Simulation summary

Q: What does PBEsol give for the (1 1 0) zinc-blende cadmium monosulfide surface (#216) (6.2 Å film)?
A: The IP is 5.87 eV.
Experimentally, CdS (phase not stated) has an ionisation energy of 6.7 eV (single crystal, (110) face, 1x1 surface).